Calculated properties

Within PBE, Ni<sub>3</sub>Cu<sub>5</sub> (space group P2/m) (biaxially strained by +1.5% in the (010) plane) is found to have an a-axis length of 4.458 angstrom, a lattice parameter b of 2.499 angstrom, a c-axis length of 8.532 angstrom, a crystallographic density D<sub>x</sub> of 8.761 g/cm³, an average distance from each atom to its closest neighbor of 2.499 angstrom and a shortest Ni–X distance (X in the first shell) of 2.499 angstrom.